First-principles data

DFT-r2SCAN predicts that RhNi4Y (Cmmm) has a spin-wave stiffness of 328 meV Å² and an Aex of 3.4 pJ/m. r²SCAN + SOC predicts that Ir3CoCr4 (I4/mmm) has a m_orb(Cr) for M ∥ a of 0.035 Bohr magnetons and a Co orbital magnetic moment (spin quantization axis along b) of 0.057 Bohr magnetons.